Compound	Symmetry	System	Theory	Remark	Result	measured
Al2ZrO5	Cmcm, #63	-	MACE-MPA-0 (machine-learned potential)	-	minimum optical phonon frequency ω_min at the Γ point (imaginary modes negative) -66.17 cm^-1	-
InGeSbI6	P312, #149	-	TASK	-	hole effective mass m_h* harmonically averaged over directions 0.320 m₀	-
Na6Al2AsP3	Cm	-	PBEsol	-	ε(0) 17.4	-
zircon-type hafnium silicate	-	-	r2SCAN+D3(BJ)	-	theoretical electronic band gap 6.03 eV	HfSiO4 (amorphous): band gap 6.0 eV
Sc6GaN7	Immm, #71	-	PBEsol	-	minimum optical phonon frequency ω_min at the Γ point (imaginary modes negative) 85.38 cm^-1	-
SrPtGeSi2	Fmm2, #42	-	MACE-MPA-0 (machine-learned potential)	-	maximum zone-centre phonon frequency ω_max of the modelled cell 360.7 cm^-1	-
NaCuSe	Cmcm, #63	at 2 GPa	r2SCAN	-	distance from selenium to the furthest atom in its first coordination sphere 2.265 Å; change in cell volume -6.649 %	-
Al3NP2	P63mc, #186	at 5 GPa	HSEsol	-	theoretical electronic band gap 0.90 eV	-
LuInW2O8	P-3m1	-	PET-OMat-S (machine-learned potential)	-	K_0 30 GPa	-
CaLa2O4	Fd-3m, #227	-	DD-r2SCANH+SOC	-	theoretical smallest direct gap 6.586 eV	-
RbGaH	R-3m, #166	on the lattice of KGaH	WC	-	density of states within about 0.2 eV of the Fermi energy 0.043 states/eV per atom	-
iron palladium	I41/amd, #141	+1% biaxial strain in the (001) plane	MEAM (force field)	-	minimum optical phonon frequency ω_min at the Γ point (imaginary modes negative) 139.2 cm^-1	-
YPtP2	I-4m2, #119	-	PBEsol	-	K_0 136 GPa	-
CsHTe	P21/m, #11	-	r2SCAN+D3(BJ)-ATM	-	E_form -0.68 eV/atom	-
Y6NbSe12	R-3, #148	-	PBEsol	without LO-TO splitting	highest optical phonon frequency at Γ 236 cm^-1	-
YWF6	Fm-3m	-	HSE06	-	E_form -2.86 eV/atom	-
WRuCoIr	Pmmm, #47	-	PBEsol	-	S-wave velocity of the polycrystalline material 3.495 km s⁻¹; Debye temperature derived from elastic moduli 488.7 K	-
SrMg2F6	P-31m	-	LDA	-	ε(0) 6.2	-
Cd3Mn2SeTe4	I-4m2	on the lattice of Cd3Zn2SeTe4	r2SCAN	without LO-TO splitting	highest optical phonon frequency at Γ 212 cm^-1	-
Li2ThGeSe4	P2/m	-	PBEsol	without LO-TO splitting	highest optical phonon frequency at Γ 259 cm^-1	-
MgScWO4	Imma, #74	-	PBEsol	-	average volume per atom 11.3 Å³/atom	-
Rb2AgTlI4	P2/m, #10	-	HSE06	-	ρ_calc 4.554 g cm⁻³; average nearest-neighbour interatomic distance 3.236 Å; unit-cell parameter a 8.544 Å; lattice constant b 5.202 Å; c-axis lattice parameter 8.567 Å; ∠(a, c) of the conventional cell 108.4 degrees	-
CrMoSi4C6	P3m1	-	BLYP	-	net magnetic moment μ 0.17 Bohr magnetons per atom	-
ScZrSnC	P-6m2, #187	-	PBEsol	without LO-TO splitting	highest optical phonon frequency at Γ 534 cm^-1	-
Al5P2As2Bi	R3m, #160	-1.5% biaxial strain in the (0001) plane	GFN1-xTB (tight binding)	-	average volume per atom 23.7 Å³/atom	-
WTiSi3C5	P3m1, #156	-2.4% uniaxial strain along [11-20]	SCAN+rVV10	-	average volume per atom 11.2 Å³/atom	-
Cs2CaZn2Se3S	Cm, #8	-	PBEsol	-	K_0 28 GPa	-
ScI3	R-3	+1.5% biaxial strain in the (0001) plane	PET-OMat-S+D3(BJ) (machine-learned potential)	without LO-TO splitting	highest optical phonon frequency at Γ 246 cm^-1	-
HfZrHg2	P4mm, #99	-	HSE06	-	density of states within about 0.2 eV of the Fermi energy 0.736 states/eV per atom; average Fermi velocity 4.287 10⁵ m/s	-
AgInCl4	I-4, #82	on the lattice of NaInCl4	MS2	-	theoretical electronic band gap 2.33 eV	-
magnesium hexafluorostannate	R-3, #148	-	r2SCAN	-	minimum optical phonon frequency ω_min at the Γ point (imaginary modes negative) 110.7 cm^-1	-
Y3RuNi2	P4/mmm, #123	-	SevenNet-0 (machine-learned potential)	-	E_form -0.37 eV/atom	-